Calculated properties

Compound	Space group	Functional	Result
Ba2Rh2Ga	R-3m, no. 166	r2SCAN+rVV10	mean Bader basin volume (Ba) 46.0 Å³; mean Bader basin volume (Rh) 22.8 Å³; mean Bader basin volume (Ga) 17.8 Å³
NiCoCrO4	P4122	r2SCAN+U	mean Bader basin volume (Ni) 8.2 Å³; mean Bader basin volume (Co) 9.8 Å³; mean Bader basin volume (Cr) 7.3 Å³; mean Bader basin volume (O) 11.3 Å³